First-principles data

## Cr-Sn compound Cr₇Sn in Pm3̄, No. 200
r²SCAN+rVV10 results
mean atomic volume: 12.5 Å³ per atom

## Na2CuSbS4 in Amm2
MACE-MPA-0 (machine-learned potential) results
remark: doubtful: it relaxed to a cell whose proportions differ from the given one's by over 8%
mean atomic volume: 25.6 Å³ per atom